Compound & Case & Theory & Remark & Initial-state Bader charge of O (no core hole) [e] & Bader charge of O with the core hole (hole charge included) [e] & Core-hole-induced increase in the adsorbate's Bader electron count (overestimates CT) \\
\hline
amorphous SiO2 with 2.1 OSiMe3 and 2.1 OH per nm² & O atom (in C2H4O2; bonded to C, and to Si of the surface) of reacted acetic acid (turned into C3H7O2 (with CH3 from the slab, on Si)), coverage 0.69 per nm² & r²SCAN on r²SCAN+rVV10 geometries & one small patch, and a learned potential made the glass; the surface is metastable, as it has a lower form; other products may be lower & -1.41 & -0.80 & 0.31 \\